Task: estimate the r2SCAN+U result for La3VO6 in Cmc2_1, no. 36.
Answer: distance between the nearest vanadium and oxygen atoms 1.90 angstrom and distance between the nearest lanthanum and oxygen atoms 2.34 angstrom

Task: estimate the r2SCAN+rVV10 result for V5Te8 in C2/m, no. 12.
Answer: distance between the nearest vanadium and tellurium atoms 2.64 angstrom

Task: estimate the r2SCAN+rVV10 result for CrTeCl in P3m1.
Answer: distance between the nearest chromium and chlorine atoms 2.53 angstrom and distance between the nearest chromium and tellurium atoms 2.66 angstrom

Q: What does r2SCAN+U give for MgVO3 in Cmcm, no. 63?
A: The distance between the nearest vanadium and oxygen atoms is 1.65 angstrom and the distance between the nearest magnesium and oxygen atoms is 1.94 angstrom.

Task: estimate the r2SCAN meta-GGA result for Nb2(PO4)3 in C2/c, no. 15.
Answer: distance between the nearest phosphorus and oxygen atoms 1.52 angstrom and distance between the nearest niobium and oxygen atoms 1.96 angstrom

Task: estimate the r2SCAN meta-GGA result for Zn4InGaO7 in P63/mmc.
Answer: distance between the nearest gallium and oxygen atoms 1.89 angstrom, distance between the nearest zinc and oxygen atoms 1.96 angstrom and distance between the nearest indium and oxygen atoms 2.18 angstrom

Q: What does r2SCAN meta-GGA give for fcc Al?
A: The minimum Al–Al interatomic distance is 2.82 angstrom.

Task: estimate the r2SCAN+rVV10 result for Y6FeSb2 in P-62m.
Answer: distance between the nearest yttrium and iron atoms 2.86 angstrom and distance between the nearest yttrium and antimony atoms 3.20 angstrom